Within DFT (LDA), Hg2Zn2MgTe5 (space group #44) is found to have a hole conductivity effective mass (directional harmonic mean) of 0.118 m_e.